Calculated properties

According to hybrid DFT (HSE06), Au_Si in zinc-blende Si0.5Ge0.5 (ordered phase of the alloy, minimum-energy defect configuration at each q) (remark: the spin is unsure; it may have changed its form; not checked against measurements) has a thermodynamic transition level (0/-1) relative to the valence band maximum, uniaxial stress along [110] giving -1% strain, energetically preferred orientation of 0.450 eV.